{"formula": "Co2N", "sg": "P42/mnm", "xc": "BLYP", "theoretical band gap [eV]": 0.00}